h-boron nitride, vacant boron site, at the measured lattice, charge 0, spin 1/2, about C2v symmetry, nucleus: B with 3 N at 1.44 to 1.45 Å, 3.72 Å from the atom with the most spin, mean of 2 alike | r2SCAN on HSE06 geometries (remark: may be spin-contaminated; in a test radical the isotropic part was over 25% off the all-electron value) | isotropic component of the boron-11 hyperfine interaction 9.22 MHz | dipolar hyperfine coupling T of ¹¹B (A∥ = a_iso + 2T) 1.51 MHz